At the LAK on r²SCAN geometries level, an In atom (bonded to 6 O; 3.96 Å from the defect) at interstitial H (charge -1; as a hydroxyl; nearest metals Ga at 2.3 Å, In at 2.8 Å, In at 2.9 Å, In at 3.2 Å and In at 3.3 Å) in amorphous InGaZnO4 (remark: such values missed their lab check, which had only other elements; a learned potential made the glass; it may ionize in a larger cell; metals trap two of the electrons, and in HSE06 such forms are almost never as stable as charge +1) shows a QCC C_Q for In-115 of 130 MHz.